Formula  Space group  Case  Theory  Remark  Result  lab value
Li4AuInSn2  #166  -  PBE  -  formation energy from the elements -0.4 eV atom⁻¹  -
ordered Hg0.25Zn0.75Te  #156  (11-20) biaxial strain, ε = +3%  PBE  doubtful: the gap is so narrow that the bands may be crossed or inverted  theoretical bandgap 0.1 eV  -
Zn4As2Se  #187  -  MACE-MPA-0 (machine-learned potential)  -  C11 78.53 GPa; C12 46.00 GPa; C13 4.22 GPa; C33 29.04 GPa; C44 -6.98 GPa  -
InSn  P63/mmc  -  PBE  -  formation energy from the elements 0.1 eV atom⁻¹  -
lanthanum tantalate  #13  uniaxial strain ε = +0.5% along [001]  r2SCAN+rVV10  -  electron band mass 1.60 m0  -
ordered Mg0.75Zn0.25Se  #166  -  PBE  -  theoretical minimum direct band gap 1.292 eV  -
Ga2AlBN4  #8  -  HSE06@PBE  -  theoretical bandgap 4.1 eV  -
HfMoTi2O8  #35  -  PBEsol  -  electronic DOS in a window of about ±0.4 eV centered on the Fermi energy 0.323 states/eV per atom; electron spin polarization in an energy window around EF 61.40 %; largest single-site spin moment (m_max) 1.285 μB  -
Ge3Si  P-4m2  -  LDA  -  bulk modulus B0 80 GPa  -
Sc2AlN3  Immm  -1.5% biaxial strain in the (001) plane  r2SCAN  -  theoretical bandgap 0.8 eV  -
GeSi5C6  #156  uniaxial strain ε = -1.5% along [11-20]  GFN1-xTB (tight binding)  -  atomic volume 11 Å³/atom  -
TiSiC2  #160  -  r2SCAN  -  orientationally averaged effective hole mass (harmonic average) 1.367 m0  -
ordered CdS0.5Se0.5  #156  -  mBJ  -  theoretical minimum direct band gap 2.019 eV  -
tungsten diselenide  -  sheet, strained +0.5% along both in-plane axes  r2SCAN+rVV10  -  valence band maximum below the vacuum level 5.4 eV  -
silicon carbide  #194  -  SCAN  doubtful: it includes the strain energy of another functional's geometry  formation energy from the elements 0.5 eV atom⁻¹  SiC (β, cubic, F-43m): formation enthalpy = -65.3 kJ/mol (298 K)
Ba4HfZrTi2O12  #38  (100) biaxial strain, ε = -2%  r2SCAN  doubtful  orientationally averaged effective hole mass (harmonic average) 1.309 m0  -